Calculated properties

Formula	Case	Theory	Remark	Log10 of the uptake rate on bare SiGe over that on SiO2 (400 °C)
bare Si0.5Ge0.5(100), with buckled dimers (p(2×2)) versus amorphous SiO2 with 4.1 OH per nm²	initial uptake of Ge2H6 with no inhibitor, under 10 Pa of precursor	transition-state theory on r2SCAN+rVV10 (no better than guessing on published processes)	this method missed its lab check on sticking probabilities; first steps on ideal surfaces, not a film's selectivity; one patch of a glass that a learned potential made; the slab has a lower form; this approach missed its lab check on selectivity; uptake on bare SiGe may be too low	11.8